First-principles data

Formula & Method & E − E$_{start}$ [eV] \\
\hline
Si: the Si(001) surface with 1 As, 1 Si and 2 H added, structure d46e4f & DFT (r2SCAN) & -3.33 \\